Calculated properties

With r²SCAN, we obtain for V_Be× (10-fold site) in Be17Ta2 [R-3m, no. 166] (38-atom cell, Ta-rich) a defect formation enthalpy ΔH_f of 1.41 eV.